Calculated properties

- tetragonal InBi in P4/nmm, tetragonal, hafnium-on-indium substitution, 1/16 substitution: PET-OMat-S (machine-learned potential) (remark: doubtful: it relaxed to a cell whose proportions differ from the given one's by over 8%) substitution energy E_sub 0.6 eV
- Ca2SnO4 in Pbam, Bi substituting for Ca, 1 in 8: PBEsol+D3(BJ) (remark: doubtful: it includes the strain energy of another functional's geometry) substitution energy E_sub 6.0 eV
- tetragonal BaSr2AlO4F in I4/mcm, tetragonal, bismuth-on-strontium substitution, 1/8 substitution: r2SCAN substitution energy E_sub 6.4 eV
- monoclinic Bi2Sb2SeTe5 in C2/m, monoclinic, tin-on-bismuth substitution, 1/6 substitution: rVV10 substitution energy E_sub 0.2 eV